{"compound": "amorphous InGaZnO4 of low density (4.75 g/cm³)", "system": "In atom (bonded to 5 O; 3.83 Å from the defect) at an O vacancy holding two H (charge +2; as one H on metal and a hydroxyl; the missing O was bonded to 1 In and 3 Zn; nearest metals Zn at 1.9 Å, In at 1.9 Å, Zn at 2.0 Å, Zn at 3.1 Å and Zn at 3.2 Å)", "method": "HSE06 on r2SCAN geometries", "remark": "such values missed their lab check, which had only other elements; a learned potential made the glass", "indium-115 quadrupolar coupling C_Q [MHz]": -102}